DFT results

1. Al3AsP2 in I-4m2, no. 119: GFN1-xTB (tight binding) lowest Γ-point phonon frequency excluding acoustic modes (imaginary reported as negative) 82.01 1/cm
2. Br2CaCl2InTl in Cm, no. 8: r2SCAN CBM effective mass 0.57 m_e
3. AgHg2TlSe2S2 in Cm: optB88-vdW volume per atom 28 Å^3/atom
4. Mo2SSeTe2 in R3m: LDA calculated minimum direct band gap 0.948 eV
5. Ta2W3Mn in R-3m: HSE06 (remark: doubtful) elastic stiffness c44 65.48 GPa, Hill-averaged Poisson ratio 0.333, polycrystalline longitudinal sound velocity 4.715 km/s, transverse elastic wave velocity in the polycrystal 2.362 km/s, Debye temperature from elastic wave velocities 308.7 K
6. TiNbSnC in P-6m2: PBEsol ΔE_f -0.7 eV atom⁻¹
7. GeSi2 in P2/m, no. 10: r2SCAN volume per atom 21 Å^3/atom
8. SrCaRu2SiGe in P4mm: rev-vdW-DF2 volume per atom 22 Å^3/atom